## N,H-codoped polar orthorhombic ZrO2 (Pca2_1) with N on 1.56% and H on 1.56% of the anion sites, unstrained Zr32O62NH supercell
r²SCAN+rVV10 results
effective CN of H: 2.9
average bond length of H: 2.182 Å